DFT results

1. glassy Hf$_{0.94}$Al$_{0.06}$O$_{1.29}$N$_{0.45}$: r2SCAN+rVV10 (remark: a learned potential made the glass) mass per unit volume 9.500 g/cm^3, Young's modulus E 158 GPa, avg. CN of cations 5.98, average bond length 2.108 Å, ΔE$_f$ -3.13 eV per atom
2. glassy Hf$_{0.92}$Al$_{0.08}$O$_{0.8}$N$_{0.77}$: r2SCAN+rVV10 (remark: a learned potential made the glass) mass per unit volume 9.742 g/cm^3, Young's modulus E 165 GPa, avg. CN of cations 5.78, average bond length 2.119 Å, ΔE$_f$ -2.68 eV per atom